Simulation summary

Ga11SnP4As4Sb4 in Cm by r2SCAN -> unit-cell parameter a 11.47 Å, length of lattice vector b 8.317 Å, unit cell dimension c 13.56 Å
PbCdSe<sub>2</sub> in P6<sub>3</sub>mc, tin substituting for lead (SnPb), site fraction 1/8 by r2SCAN -> unit-cell parameter a 4.239 Å, unit cell dimension c 15.70 Å, average bond length at the dopant site (3 nearest neighbors) 2.770 Å, relative change in volume per atom -0.255 %
LiCrBr4 in P2/m by r²SCAN+rVV10 -> unit-cell parameter a 6.066 Å, length of lattice vector b 3.693 Å, unit cell dimension c 6.513 Å, mass density 4.308 g/cm3, mean nearest-neighbour (NN) spacing 2.534 Å, conventional unit-cell parameter β 90.02 degrees
Sr<sub>3</sub>ScTi<sub>2</sub>O<sub>9</sub> in P-3m1, lanthanum substituting for strontium (LaSr) (site 2 of 2), site fraction 1/6 by PBEsol -> unit-cell parameter a 5.584 Å, unit cell dimension c 6.838 Å, average bond length at the dopant site (12 nearest neighbors) 2.760 Å, relative change in volume per atom -0.433 %
Sn<sub>3</sub>Ge<sub>3</sub>Se<sub>5</sub>Te in P3m1, antimony substituting for tin (SbSn) (site 2 of 3), site fraction 1/9 by r2SCAN -> unit-cell parameter a 4.066 Å, unit cell dimension c 22.28 Å, average bond length at the dopant site (6 nearest neighbors) 3.097 Å, relative change in volume per atom -0.542 %
Co<sub>4</sub>PtNi in P6/mmm by r2SCAN -> unit-cell parameter a 4.045 Å, unit cell dimension c 4.983 Å
NiBi2F8, Sn substituting for Bi in a sheet, 1 in 6 by r2SCAN (remark: not the ground state) -> unit-cell parameter a 3.467 Å, length of lattice vector b 19.21 Å, thickness d from the bottommost to the topmost atom 2.820 Å, average bond length at the dopant site (8 nearest neighbors) 2.299 Å, per-atom area change ΔA/A<sub>0</sub> -1.146 %
gamma-Li<sub>3</sub>PS<sub>4</sub>, chlorine substituting for sulfur (ClS) (site 1 of 3), site fraction 1/16 by HSE06 -> unit-cell parameter a 7.686 Å, length of lattice vector b 6.755 Å, unit cell dimension c 6.175 Å, relative change in volume per atom 1.880 %
Sr<sub>3</sub>TiRuO<sub>7</sub> in I4mm by r2SCAN -> unit-cell parameter a 3.906 Å, unit cell dimension c 20.44 Å
Si2N2O in Cmc21, Nb substituting for Si, 1 in 16 by HSE06 -> unit-cell parameter a 9.013 Å, length of lattice vector b 5.530 Å, unit cell dimension c 4.893 Å, average bond length at the dopant site (4 nearest neighbors) 1.953 Å, relative change in volume per atom 2.557 %
RbMnI<sub>3</sub> in P-1 by r2SCAN -> unit-cell parameter a 7.586 Å, length of lattice vector b 7.872 Å, unit cell dimension c 8.689 Å
Au<sub>2</sub>CuSn<sub>3</sub> in Cmcm, platinum substituting for gold (PtAu), 25% Pt doping by r2SCAN -> unit-cell parameter a 4.186 Å, length of lattice vector b 22.17 Å, unit cell dimension c 5.458 Å, average bond length at the dopant site (8 nearest neighbors) 2.753 Å, relative change in volume per atom -2.410 %
YPd7Si2 in I4/mmm by r2SCAN -> unit-cell parameter a 4.004 Å, unit cell dimension c 20.02 Å, mass density 9.211 g/cm3, mean nearest-neighbour (NN) spacing 2.515 Å, minimum atomic pair distance r<sub>min</sub> 2.417 Å
L12 TaIr<sub>3</sub>, iron substituting for iridium (FeIr), site fraction 1/24 by r2SCAN -> unit-cell parameter a 3.889 Å, average bond length at the dopant site (12 nearest neighbors) 2.721 Å, relative change in volume per atom -0.704 %
Pb6CdSnS8 in P2/m by r2SCAN -> unit-cell parameter a 7.239 Å, length of lattice vector b 4.167 Å, unit cell dimension c 13.80 Å
PbO in P2<sub>1</sub>2<sub>1</sub>2<sub>1</sub>, antimony substituting for lead (SbPb) (site 2 of 2), site fraction 1/16 by r2SCAN -> unit-cell parameter a 5.288 Å, length of lattice vector b 5.528 Å, unit cell dimension c 10.77 Å, average bond length at the dopant site (3 nearest neighbors) 1.989 Å, relative change in volume per atom -0.701 %
Y<sub>3</sub>In<sub>2</sub>N<sub>5</sub> in Immm by r2SCAN -> unit-cell parameter a 3.406 Å, length of lattice vector b 4.838 Å, unit cell dimension c 16.89 Å, mass density 6.757 g/cm3, mean nearest-neighbour (NN) spacing 2.388 Å, mean bond length at the In site for 6-fold coordination 2.404 Å
V3Mo2Ru in P4/mmm by r2SCAN -> unit-cell parameter a 3.031 Å, unit cell dimension c 9.138 Å, mass density 8.818 g/cm3, mean nearest-neighbour (NN) spacing 2.626 Å, minimum atomic pair distance r<sub>min</sub> 2.623 Å
Fr<sub>2</sub>ScAgCl<sub>6</sub> in Fm-3m by HSE06 -> unit-cell parameter a 10.62 Å, mass density 4.500 g/cm3, mean nearest-neighbour (NN) spacing 2.784 Å, minimum atomic pair distance r<sub>min</sub> 2.502 Å
Y<sub>2</sub>PdAg in P4/mmm by r2SCAN -> unit-cell parameter a 3.548 Å, unit cell dimension c 7.186 Å
TiPtAl in P6<sub>3</sub>/mmc, germanium substituting for aluminum (GeAl), site fraction 1/12 by r2SCAN -> unit-cell parameter a 4.404 Å, unit cell dimension c 5.447 Å, average bond length at the dopant site (11 nearest neighbors) 2.759 Å, relative change in volume per atom 0.209 %
PaP<sub>2</sub> in P4/nmm, strontium substituting for protactinium (SrPa), site fraction 1/8 by r2SCAN -> unit-cell parameter a 3.890 Å, unit cell dimension c 8.035 Å, average bond length at the dopant site (9 nearest neighbors) 3.068 Å, relative change in volume per atom 3.569 %
Ti<sub>3</sub>Cu<sub>6</sub>Al in Amm2, cobalt substituting for copper (CoCu) (site 6 of 6), 8.33% Co doping by PBEsol -> unit-cell parameter a 4.280 Å, length of lattice vector b 4.259 Å, unit cell dimension c 14.28 Å, average bond length at the dopant site (14 nearest neighbors) 2.761 Å, relative change in volume per atom -0.968 %
NbVInC in P-3m1 by r2SCAN -> unit-cell parameter a 3.123 Å, unit cell dimension c 13.88 Å